Calculated properties

When dissociative ionization of gaseous CHI into CI + H⁺ + 2 e⁻ by electron impact is calculated with ωB97M-V//ωB97X-D3(BJ) (remark: a ground state's spin is unsure), the thermochemical threshold at 0 K is 16.97 eV. When gas-phase negative ion formation via e⁻ + ZrCl₂I → ZrClI + Cl⁻ is calculated with B2GP-PLYP-D3(BJ)//ωB97X-D3(BJ) (remark: not checked against measurements), the thermochemical threshold at 0 K is 1.75 eV. We ran ωB97M-V//ωB97X-D3(BJ) on e + Ta(NH₂)₅ → NH₂ + Ta(NH₂)₄+ + 2e (dissociative ionization, gas phase) (remark: not checked against measurements) and found that its thermochemical threshold at 0 K is 8.57 eV. We ran B2GP-PLYP-D3(BJ)//ωB97X-D3(BJ) on the gas-phase dissociative electron attachment e⁻ + Mg(NH2)(OtBu) → Mg(OtBu) + NH2⁻ (remark: not checked against measurements) and found that its thermochemical threshold at 0 K is 2.85 eV.